{"formula": "natisite-type lithium titanosilicate", "case": "biaxially strained by -0.75% in the (001) plane", "xc": "r²SCAN", "hole mass (harmonic mean over directions) [m_e]": 1.531, "energy relative to the unstrained cell [meV/atom]": 0.972, "mean in-plane stress, positive in tension [GPa]": -1.799}
{"formula": "KLaHf2O6", "sg": "Fm-3m", "xc": "GGA-PBE", "remark": "doubtful", "hole mass (harmonic mean over directions) [m_e]": 1.396}
{"formula": "hexagonal boron nitride", "xc": "PBE+rVV10L", "remark": "doubtful", "hole mass (harmonic mean over directions) [m_e]": 0.933}
{"formula": "ordered Ta1.5Nb0.5O5", "sg": "Pmm2", "case": "biaxially strained by +2% in the (100) plane", "xc": "GGA-PBE", "hole mass (harmonic mean over directions) [m_e]": 1.952, "energy relative to the unstrained cell [meV/atom]": 12.69, "mean in-plane stress, positive in tension [GPa]": 7.509}
{"formula": "BiTaO4 (bismuth orthotantalate)", "sg": "Cmc21", "case": "uniaxial [100] strain of +0.75%", "xc": "GGA-PBE", "hole mass (harmonic mean over directions) [m_e]": 1.378, "energy relative to the unstrained cell [meV/atom]": 0.765, "uniaxial stress, positive in tension [GPa]": 2.318}
{"formula": "LaScAl2O6", "sg": "R32", "xc": "r²SCAN", "hole mass (harmonic mean over directions) [m_e]": 1.019}
{"formula": "NaSnFBr2", "sg": "P4/mmm", "xc": "GGA-PBE", "hole mass (harmonic mean over directions) [m_e]": 0.084}
{"formula": "LiTl2Bi3Se6", "sg": "C2/m", "xc": "GGA-PBE", "hole mass (harmonic mean over directions) [m_e]": 0.306}
{"formula": "ordered Sn0.5Si0.5O2", "sg": "Pnc2", "xc": "AM05", "hole mass (harmonic mean over directions) [m_e]": 1.874}
{"formula": "Pb2InNbO6 (PIN)", "sg": "Amm2", "case": "biaxially strained by -2% in the (100) plane", "xc": "mBJ", "hole mass (harmonic mean over directions) [m_e]": 0.885}
{"formula": "HgZn5S4Se2", "sg": "Cm", "case": "+1.5% biaxial strain in the (001) plane", "xc": "GGA-PBE", "hole mass (harmonic mean over directions) [m_e]": 0.339, "energy relative to the unstrained cell [meV/atom]": 3.737, "mean in-plane stress, positive in tension [GPa]": 1.755}
{"formula": "CdIn2SiO6", "sg": "I4/m", "xc": "DFT-LDA", "remark": "doubtful: the gap is so narrow that the bands may be inverted", "hole mass (harmonic mean over directions) [m_e]": 1.181}
{"formula": "SrAl2HfO6", "sg": "P-3m1", "xc": "GGA-PBE", "remark": "doubtful", "hole mass (harmonic mean over directions) [m_e]": 1.481}
{"formula": "BeZnSeTe", "sg": "P3m1", "case": "(0001) biaxial strain, ε∥ = +3%, ε⊥ = 0", "xc": "GGA-PBEsol", "hole mass (harmonic mean over directions) [m_e]": 0.289, "energy relative to the unstrained cell [meV/atom]": 15.32, "mean in-plane stress, positive in tension [GPa]": 3.666}
{"formula": "Ruddlesden-Popper Sr2SnO4", "sg": "I4/mmm", "case": "+1% biaxial strain in the (001) plane", "xc": "GLLB-SC", "hole mass (harmonic mean over directions) [m_e]": 1.744}
{"formula": "In3ScO6", "sg": "R3", "xc": "optB86b-vdW", "remark": "doubtful", "hole mass (harmonic mean over directions) [m_e]": 2.012}
{"formula": "CsSnClI2", "sg": "Pmmm", "case": "-1.5% uniaxial strain along [010], other dimensions held", "xc": "PBE+D3(BJ)", "hole mass (harmonic mean over directions) [m_e]": 0.333, "energy relative to the unstrained cell [meV/atom]": 1.787, "uniaxial stress, positive in tension [GPa]": -0.980}
{"formula": "Pb2F2ClBr", "sg": "P4mm", "case": "uniaxial [100] strain of +3%", "xc": "GGA-PBEsol", "hole mass (harmonic mean over directions) [m_e]": 1.199}
{"formula": "Mg3F2Br4", "sg": "I4/mmm", "xc": "RPBE", "hole mass (harmonic mean over directions) [m_e]": 1.597}
{"formula": "AlB3N4", "sg": "Pm", "case": "uniaxial [100] strain of -1%", "xc": "GLLB-SC", "remark": "doubtful", "hole mass (harmonic mean over directions) [m_e]": 0.918}
{"formula": "HfZrSi2O8", "sg": "I-4m2", "case": "-4.5% biaxial strain in the (110) plane, other dimensions held", "xc": "GGA-PBEsol", "hole mass (harmonic mean over directions) [m_e]": 2.207, "mean in-plane stress, positive in tension [GPa]": -29.29}
{"formula": "SrCaHf2O6", "sg": "P4/mmm", "case": "at 3 GPa", "xc": "LAK", "remark": "doubtful", "hole mass (harmonic mean over directions) [m_e]": 1.280}
{"formula": "Li3Te4NbO12", "sg": "P1", "xc": "GGA-PBE", "hole mass (harmonic mean over directions) [m_e]": 2.381}
{"formula": "monoclinic InGaO3", "case": "biaxially strained by +4.5% in the (010) plane", "xc": "GGA-PBEsol", "remark": "doubtful", "hole mass (harmonic mean over directions) [m_e]": 5.023}